compound  case  theory  remark  result
H-terminated Si(100)-(2×1), one H per dimer atom  etch step (*Ge)(*Si)(*SiH)SiH + HCl(g) → (*Si)(*SiH)SiHCl + *GeH (HCl breaking the Si-Ge back bond; Ge in place of one of the site's Si neighbours), surface area of 1.18 nm² per cell  ωB97M-V//r²SCAN+rVV10  r2SCAN+rVV10 missed its lab check on barriers; a lower path may exist  energy barrier from the adsorbed state 1.52 eV; transition-state energy relative to the separated reactants 1.33 eV; backward reaction barrier 1.43 eV; Ea,overall (largest rise from any state to a later one) 1.52 eV
Re(0001) whose terrace holds 8.6 F atoms per nm²  etch step *ReO3 + *F → ReO3F(g) (the Re is an adatom, and takes F from the terrace), surface area of 1.05 nm² per cell  rev-vdW-DF2//r²SCAN+rVV10  not checked against measurements; a higher saddle may lie on the way; other bonds change too  reaction barrier 0.68 eV; reverse barrier from the adsorbed products 0.93 eV; Ea,overall (largest rise from any state to a later one, incl. desorption) 2.64 eV